Simulation summary

NbW2MoSe8 (space group Pmm2), substitutional P on the Se site (PSe) (site 1 of 4), 1 out of 16 / r²SCAN+D3(BJ) (remark: doubtful) / near-Fermi-level density of states (DOS, window half-width ≈ 0.4 eV) 0.354 states/eV per atom
Ti (space group Fm-3m), Mn substituting for Ti, 1 in 27 / DFT-PBEsol / near-Fermi-level density of states (DOS, window half-width ≈ 0.4 eV) 1.624 states/eV per atom / spin polarization near the Fermi level -0.62 % / net spin magnetic moment per cell 2.637 Bohr magnetons / highest spin moment of any atom 2.855 Bohr magnetons
BaLaAl2Si2 (space group P6/mmm) / DFT-PBEsol / near-Fermi-level density of states (DOS, window half-width ≈ 0.4 eV) 0.534 states/eV per atom
LiOs2CuO6 (space group R32), substitutional Sn on the Cu site (SnCu), 1 out of 4 / DFT-PBEsol / near-Fermi-level density of states (DOS, window half-width ≈ 0.4 eV) 0.599 states/eV per atom
ZrWC2 (space group R-3m), neutral C monovacancy (VC), supercell size: 28 atoms / DFT-PBEsol / near-Fermi-level density of states (DOS, window half-width ≈ 0.4 eV) 0.327 states/eV per atom
Pt (space group Fm-3m), Ru substituting for Pt, 1 in 27 / DFT-PBE / near-Fermi-level density of states (DOS, window half-width ≈ 0.4 eV) 1.559 states/eV per atom
FeIr2Ni4Ge (space group Pmmm), substitutional Cu on the Ni site (CuNi), with 25% copper and -0.5% equibiaxial strain parallel to (100) in the ordered crystal's frame / DFT-PBE / near-Fermi-level density of states (DOS, window half-width ≈ 0.4 eV) 0.828 states/eV per atom / spin polarization near the Fermi level -20.14 % / net spin magnetic moment per cell 4.906 Bohr magnetons / highest spin moment of any atom 2.884 Bohr magnetons
FeCoPtNi (space group Pmmm), Al substituting for Co, 1 in 8 / DFT-PBEsol / near-Fermi-level density of states (DOS, window half-width ≈ 0.4 eV) 0.807 states/eV per atom / spin polarization near the Fermi level -41.73 % / highest spin moment of any atom 2.864 Bohr magnetons